DD-PBE0 on HSE06 geometries gives a F-for-O substitution in monoclinic ZrO2 (charge 0, spin 1/2, on the O site with 3 Zr at a mean 2.09 Å, about C1 symmetry, nucleus: Zr with 7 O at 2.03 to 2.29 Å, 3.95 Å from the atom with the most spin) (remark: hardly checked against measurements for such a metal; much of the isotropic part may be the PAW potential's error; the isotropic part is numerically unsure by about 3 MHz; the orbital term is left out, and may be large; the isotropic part lacks core polarization) a ⁹¹Zr isotropic hyperfine coupling constant of 5.98 MHz.
DD-PBE0 on HSE06 geometries gives a vacancy of O next to interstitial H in HfZrO4 in Pc (polar orthorhombic phase, Hf and Zr in alternate (001) planes, charge -2, spin 1/2, on the O site with 1 Hf and 2 Zr at a mean 2.11 Å, about C1 symmetry, nucleus: Zr with 1 H at 1.99 Å and 6 O at 2.12 to 2.48 Å, with the most spin) (remark: hardly checked against measurements for such a metal; much of the isotropic part may be the PAW potential's error; the isotropic part is numerically unsure by about 3 MHz; the orbital term is left out, and may be large; the isotropic part lacks core polarization) a ⁹¹Zr isotropic hyperfine coupling constant of -48.5 MHz.
r2SCAN on HSE06 geometries gives a Zr-for-Hf substitution in monoclinic HfO2 in P21/c (charge -1, spin 1/2, about C1 symmetry, nucleus: Zr with 7 O at 2.11 to 2.30 Å, part of the defect and with the most spin) (remark: hardly checked against measurements for such a metal; much of the isotropic part may be the PAW potential's error; the isotropic part is numerically unsure by about 3 MHz; the orbital term is left out, and may be large; the isotropic part lacks core polarization; in a test radical the isotropic part was over 25% off the all-electron value) a ⁹¹Zr isotropic hyperfine coupling constant of 68.1 MHz.
DD-PBE0 on HSE06 geometries predicts that a Zr-for-Al substitution in sapphire (Al2O3) (charge -1, spin 1, about C3 symmetry, nucleus: Zr with 6 O at 2.12 to 2.23 Å, part of the defect and with the most spin) (remark: hardly checked against measurements for such a metal; much of the isotropic part may be the PAW potential's error; the isotropic part is numerically unsure by about 3 MHz; the orbital term is left out, and may be large; the isotropic part lacks core polarization) has a ⁹¹Zr isotropic hyperfine coupling constant of 151 MHz.
HSE06 hybrid DFT predicts that a N-for-O substitution in zircon (ZrSiO4) (charge 0, spin 1/2, about Cs symmetry, nucleus: Zr with 7 O at 2.12 to 2.30 Å and 1 N at 2.19 Å, 2.19 Å from the atom with the most spin) (remark: the isotropic part is numerically unsure by about 3 MHz; the isotropic part lacks core polarization) has a ⁹¹Zr isotropic hyperfine coupling constant of 14.0 MHz.
r2SCAN on HSE06 geometries gives the Zr-O pair (Zr_Si–O_i) in alpha-quartz SiO2 in P3221 (charge +2, spin 1, about C1 symmetry, nucleus: Zr with 5 O at 1.89 to 2.36 Å, part of the defect, 3.45 Å from the atom with the most spin) (remark: the isotropic part is numerically unsure by about 3 MHz; the isotropic part lacks core polarization; in a test radical the isotropic part was over 25% off the all-electron value) a ⁹¹Zr isotropic hyperfine coupling constant of 0.65 MHz.